{"compound": "S10Sn3Ti2", "space_group": "C2/m", "system": "atomically thin sheet, 1-layer", "method": "PBE+D3(BJ)", "cleavage energy [J m⁻²]": 0.37}
{"compound": "GeSSe", "space_group": "P3m1", "system": "sheet, 1 layer", "method": "PBE+D3(BJ)", "cleavage energy [J m⁻²]": 0.37}
{"compound": "BiSb3Se2Te4", "space_group": "Pm", "system": "atomically thin sheet, 1-layer", "method": "MACE-MPA-0+D3(BJ) (machine-learned potential)", "cleavage energy [J m⁻²]": 0.44}
{"compound": "ScNbSe4", "space_group": "P2/m", "system": "sheet, 2 layers", "method": "rev-vdW-DF2", "cleavage energy [J m⁻²]": 0.42}
{"compound": "1T-titanium diselenide", "system": "atomically thin sheet, 1-layer", "method": "PBE+D3(BJ)", "cleavage energy [J m⁻²]": 0.57}
{"compound": "HfSTe", "space_group": "P63mc", "system": "sheet, 3 layers", "method": "PBE+D3(BJ)", "cleavage energy [J m⁻²]": 0.44}
{"compound": "IMoP", "space_group": "P6_3mc", "system": "atomically thin sheet, 5 ML", "method": "PBE+D3(BJ)", "cleavage energy [J m⁻²]": 1.32}
{"compound": "InS (indium monosulfide)", "space_group": "P6_3/mmc", "system": "atomically thin sheet, 3 ML", "method": "r²SCAN+D3(BJ)", "cleavage energy [J m⁻²]": 0.26}
{"compound": "rhombohedral molybdenum disulfide", "system": "atomically thin sheet, 3 ML", "method": "PET-OMat-S+D3(BJ) (machine-learned potential)", "cleavage energy [J m⁻²]": 0.48}
{"compound": "CrI6Ti", "space_group": "R3", "system": "atomically thin sheet, 1-layer", "method": "PBE+D3(BJ)", "cleavage energy [J m⁻²]": 0.28}
{"compound": "orthorhombic germanium monosulfide", "system": "atomically thin sheet, 1-layer", "method": "LDA", "cleavage energy [J m⁻²]": 0.60}
{"compound": "AlCl3 (aluminum chloride)", "space_group": "C2/m", "system": "atomically thin sheet, 1-layer", "method": "r²SCAN+D4", "cleavage energy [J m⁻²]": 0.16}